Calculated properties

When a neutral vacancy on the silicon sublattice (site 3 of 5) in ordered Ge₀.₅Si₂.₅N₄ (Pm, #6) (28 atoms per supercell) is calculated with PBE, the mean outward NN displacement Δr around the defect is 0.138 Å and the largest displacement magnitude among host-lattice atoms is 0.182 Å. When ordered Ta₀.₅Nb₀.₅C (P4/mmm, #123) is calculated with PET-OMat-S (machine-learned potential), the isotropic shear modulus μ (Hill approximation) is 166.9 GPa, the Young's modulus (Voigt–Reuss–Hill average) is 422.6 GPa, the elastic stiffness coefficient c11 is 511.6 GPa, the elastic stiffness coefficient c12 is 248.2 GPa, the elastic stiffness coefficient c13 is 141.2 GPa and the elastic stiffness coefficient c33 is 619.3 GPa. When SnHfO₄ (Cmmm, #65) is calculated with HSE06@PBE, the calculated minimum vertical band gap is 4.197 eV. We ran SevenNet-l3i5 (machine-learned potential) on gallium substituting for silicon (site 4 of 5) in TaSi₅C₆ (P3m1, #156) (site fraction 1/20) and found that its substitution energy E_sub is 1.63 eV. We ran LDA on oxygen substituting for carbon in Ti₂CN (R3̄m, #166) (site fraction 1/7) and found that its near-Fermi-level density of states (DOS, window half-width ≈ 0.4 eV) is 0.320 states/eV per atom. We ran r²SCAN on a (001) film of CrB (about 7 Å thick) (remark: doubtful) and found that its calculated energy gap is 0.00 eV. We ran PBEsol on the (11-20) surface of In2AlNSb2 (P3m1) (8.3 Å film) and found that its ionization potential (IP) is 4.77 eV. When a 2D slab of ordered InSe₀.₅S₀.₅ (R3m, #160) (4 monolayers) is calculated with r2SCAN+D3(BJ), the average electron effective mass is 0.19 m_e. When ordered AlIn₀.₅Ga₀.₅O₃ (R3, #146) is calculated with MS2 (remark: doubtful), the hole effective mass (harmonic mean over directions) is 1.641 m_e. When ordered PbTe₀.₂₅Se₀.₇₅ (R3m, #160) is calculated with PBE, the V/N is 32.0 Å³/atom. When the (100) facet of LaNi₂Si₂ (I4/mmm, #139) (d_slab = 6.1 Å) is calculated with r²SCAN (remark: doubtful), the near-Fermi-level density of states (DOS, window half-width ≈ 0.2 eV) is 0.557 states/eV per atom. We ran PET-OMat-S (machine-learned potential) on the (101) surface of Fe2B (I4/mcm) (4.8 Å film) and found that its surface formation energy is 2.74 J m-2. We ran HSE03 on oxygen substituting for phosphorus (next to 2 Al and 2 Ga) in ordered Ga₀.₃₇₅Al₀.₆₂₅P (P3m1, #156) (site fraction 1/16) and found that its calculated width of the largest electronic gap close to EF is 0.568 eV and its calculated E_gap (HOMO-LUMO) is 0.000 eV. We ran PBEsol on the (11-20) surface of Si2GeSn (P3m1) (8.1 Å film, hydrogen-capped) and found that its nucleus-to-nucleus film thickness excluding hydrogen atoms is 6.421 Å and its closest contact distance among atoms other than hydrogen is 2.356 Å. We ran r²SCAN on a (112̄0) thin film of KYF₄ (ca. 8 Å thick, in the ordered crystal's own setting, outermost K sites occupied by Rb) and found that its calculated minimum vertical band gap is 7.227 eV. We ran PBEsol on Si₃GeSn₂ (Imm2, #44) and found that its Debye temperature derived from elastic moduli is 350.1 K.